DFT results

optB88-vdW//rev-vdW-DF2 run on reaction Mo(C6H6)2* → Mo(cyclo[CCHCHCHCHCH])(C6H6)* + H* on Mo(110) precovered with 1.7 C6H6 per nm², 1.75 nm² cell (remark: the same calculation in rev-vdW-DF2 missed its lab check on clean surfaces' barriers) finished: barrier height from the adsorbed reactant to the transition state = 0.74 eV, coverage-induced shift of the transition-state energy from its clean-surface value, both relative to the gas phase = 0.53 eV
r2SCAN run on cubic cobalt disilicide (space group Fm-3m, No. 225), fluorite-type structure, under a constant hydrostatic pressure of 4 GPa, in tension along [100], other stresses relaxed, stress and strain counted from the hydrostatic state (remark: not checked against measurements; run without spin, though a magnetic state lies lower at the highest stress; approximate; only a few wavevectors were tested) finished: σ_true at first loss of stability (by phonon softening) = 14.5 GPa, critical engineering tensile strain εc for the first lattice instability = 13.0 %
scalar-relativistic LDA run on isolated neutral Si–Pd atom pair, lowest electronic state found, relative to the separate atoms (remark: not checked against measurements) finished: two-body interaction energy at 0.2 Å separation = 11474.8 eV, two-body interaction energy at 0.25 Å separation = 7033.9 eV, two-body interaction energy at 0.3 Å separation = 4633.6 eV, two-body interaction energy at 0.35 Å separation = 3227.1 eV, two-body interaction energy at 0.4 Å separation = 2286.4 eV, two-body interaction energy at 0.45 Å separation = 1634.7 eV
r2SCAN-D4//ωB97X-D3(BJ) run on the gas-phase dissociative electron attachment e⁻ + Htfac → CH3C(O)CHC(CF2)OH⁻ + F, parent molecule: trifluoroacetylacetone (enol) (remark: not checked against measurements) finished: 0 K thermochemical threshold energy = 2.84 eV
r2SCAN+rVV10 run on free-standing HfO2 slab (parent phase: monoclinic P21/c, orientation: (-101), cation layers: 7), bare (remark: not checked against measurements) finished: tensile surface stress along the 5.18 Å in-plane lattice vector (compression negative) = -2.28 N/m, transverse surface stress (90° to the 5.18 Å cell axis, tensile > 0) = 5.33 N/m, absolute off-diagonal component of the surface stress tensor, with one axis along the 5.18 Å cell edge = 0.14 N/m
r2SCAN+rVV10 run on clean TaC(100) with adsorbed SiH4, coverage 0.78 per nm², intact finished: Bader net charge on the adsorbed molecule or its fragments = 0.13 e, change in work function on adsorption (ΔΦ) = 0.09 eV
r2SCAN run on pristine tungsten (100) surface, one impact of a neutral 8 eV He atom, incident along the normal, on a line that passes 0.81 Å from W at the top and 1.67 Å from W 1.5 Å below the top, slab at 0 K, at the moment of the greatest force on the projectile (remark: not checked against measurements; one trajectory, not a mean) finished: E_pot − E_pot(slab at rest, projectile at ∞) = 5.78 eV
r2SCAN with HSE06 band edges run on 3C-SiC (space group F-43m), Ge on Si's site, in the growth that favours it most, with chemical potentials relative to the elements of 0 eV for Ge and -0.59 eV for Si (remark: not checked against measurements) finished: defect formation energy ΔHD,q (q = 0, EF = EV) = 0.81 eV, E_form (EF at midgap) = 0.81 eV
harmonic transition-state theory on optB88-vdW//rev-vdW-DF2 run on surface reaction H2* + Cl* → HCl* + H* on the Co/Si-terminated CoSi(100) surface (remark: the same calculation in rev-vdW-DF2 missed its lab check on barriers; no saddle was found on the path) finished: log10(kf/s⁻¹) at 200 °C, per site at unit coverages = 1.8, log10(kf/s⁻¹) at 300 °C, per site at unit coverages = 4.0, log10(kf/s⁻¹) at 400 °C, per site at unit coverages = 5.5, log10 kb (s⁻¹ per site, unit coverages) at 300 °C = 13.1
LAK on r2SCAN geometries run on amorphous In-Ga-Zn oxide (In:Ga:Zn = 2:1:1), In atom (bonded to 5 O and 1 H; to 5 O without the defect; 2.03 Å from the defect) at interstitial H (charge -1; as H on metal; nearest metals Ga at 1.8 Å, In at 2.0 Å, Zn at 2.5 Å, In at 3.1 Å and Ga at 3.2 Å) (remark: such values missed their lab check, which had only other elements; a learned potential made the glass; usually not the lowest form at this charge) finished: QCC C_Q for In-115 = 104 MHz
r2SCAN run on sodium interstitial in amorphous Ta50N32O18, relaxed from the largest voids, mean over sites (remark: this method missed its lab check; a learned potential made the glass; the glass settled further at some sites; a lower path may be missing; single hops understate the barrier to diffusion) finished: lowest single-hop migration barrier = 2.97 eV, formation energy of the saddle-point configuration of the lowest-barrier hop, with μ_Na = E(bulk Na) = 2.00 eV
PBEsol with a finer k-mesh on r2SCAN+rVV10 geometries run on Al(111)/w-Al0.67Sc0.33N(0001)/Al(111) capacitor in short circuit, 8 cation planes thick, ordered alloy with zigzag chains of the rarer cation, fcc Al strained to fit the film, abrupt single-domain model, with 1/3 H added for each outermost cation at its top interface, at the top electrode (remark: the same calculation in r2SCAN+rVV10 missed its lab check; an electrode reconstructed; includes any change in the interface's bonding) finished: ΔφBn on switching P from pointing toward the electrode to pointing away from it = 0.05 eV